Simulation summary

TaVO₅ [No. 107] by rSCAN (remark: doubtful: it includes the strain energy of another functional's geometry) -> formation energy -2.61 eV/atom
WHfO4 [P-6m2] by PBE+D3(BJ) -> formation energy -2.26 eV/atom
Sr₂InTaO₆ [No. 12] by SCAN (remark: doubtful: it includes the strain energy of another functional's geometry) -> formation energy -3.00 eV/atom
Pb₃Hf₂TiO₉ [No. 123] by DFT-PBE -> formation energy -2.46 eV/atom
ordered In₀.₅Ga₀.₅Sb [No. 156] by r2SCAN+rVV10 (remark: doubtful: it includes the strain energy of another functional's geometry) -> formation energy -0.16 eV/atom
Pb2AsTaO6 [Pmm2] by DFT-PBE -> formation energy -1.70 eV/atom
Mo₃ReS₈ [No. 44] by PBE+D3(BJ) -> formation energy -0.85 eV/atom
Hf₂MoN₃ [No. 71] by vdW-DF-cx (remark: doubtful: it includes the strain energy of another functional's geometry) -> formation energy -1.49 eV/atom
CeLaFe₂Ge₂ [No. 99] by MS2 (remark: doubtful: it includes the strain energy of another functional's geometry) -> formation energy -0.51 eV/atom
InBN₂ [No. 160] by PET-OMat-S (machine-learned potential) -> formation energy 0.13 eV/atom
Cr₂FeF₉ [No. 63] by PBE+U -> formation energy -2.92 eV/atom
NbMo₄ [No. 166] by DFT-PBE -> formation energy 0.33 eV/atom